Computed values

[r2SCAN+U] ZrV3O8 (space group Pc), temperature: 300: r2SCAN+U BTE 4ph share of heat-carrying phonon scattering at room temperature = 4.2 %, MFP above which phonons contribute half of κ_L at room temperature from the Boltzmann transport equation with r²SCAN+U = 28.7 nm
[r2SCAN+U] delafossite cuprous ferrite (space group R-3m, rhombohedral), temperature: 300: r2SCAN+U BTE 4ph share of heat-carrying phonon scattering at room temperature = 18.2 %, MFP above which phonons contribute half of κ_L at room temperature from the Boltzmann transport equation with r²SCAN+U = 92.5 nm
[r2SCAN+U] Mn2AgLaSr3O9 (space group P321, trigonal), temperature: 300: r2SCAN+U BTE 4ph share of heat-carrying phonon scattering at room temperature = 6.8 %, MFP above which phonons contribute half of κ_L at room temperature from the Boltzmann transport equation with r²SCAN+U = 28.0 nm
[r2SCAN+U] MoCuO2 (space group R-3m, rhombohedral), temperature: 300: r2SCAN+U BTE 4ph share of heat-carrying phonon scattering at room temperature = 17.8 %, MFP above which phonons contribute half of κ_L at room temperature from the Boltzmann transport equation with r²SCAN+U = 51.2 nm, enhancement of lattice thermal conductivity by isotopic purification at room temperature (r2SCAN+U) = 6.2 %